First-principles data

Sr3W2O9 (R-3c) by DFT-r2SCAN (remark: without LO-TO splitting) → top zone-centre optical mode 881 1/cm
Ho₃Ru₂Ge₃ (Cmcm) by r2SCAN+rVV10, from the Fermi surface → ⟨ωp⟩ 2.21 eV
La₂ThIr₃C₃ (Pmmm) by DFT-r2SCAN → atomic volume 19 Å3/atom
Zr₃Ge (I4̄2m) by r2SCAN+rVV10 → signed spin polarisation of the current (majority +, minority −) 0.0 %, rms electron velocity at the Fermi level 1.33 10⁵ m/s, smallest principal plasma frequency 1.51 eV, ρλ 25.9 10⁻¹⁶ Ω m², resistivity times electron mean free path along the axis where the product is smallest 20.2 10⁻¹⁶ Ω m², ρ0λ along the worst transport axis 30.1 10⁻¹⁶ Ω m²